{"compound": "orthorhombic Y-Ag-Zn compound YAg₆Zn₆", "space_group": "No. 71", "method": "r2SCAN", "B0 [GPa]": 100}
{"compound": "triclinic ordered Ag₂Sn₀.₁₂₅Si₀.₈₇₅S₃", "space_group": "No. 1", "method": "r2SCANh", "computed band-gap energy (incl. SOC) [eV]": 2.27, "D_calc [g/cc]": 4.44, "signed distance to the hull of all other phases (positive above) [meV atom⁻¹]": 10}